## Hf2ZrC2N (space group P-3m1, No. 164)
DFT-r2SCAN results
density of states within about 0.2 eV of the Fermi level: 0.153 states/eV per atom

## LaCuIn(10-10) slab (space group P-62m, No. 189), 19.3 Å thick
r2SCAN+SOC results
density of states within about 0.2 eV of the Fermi level: 0.694 states/eV per atom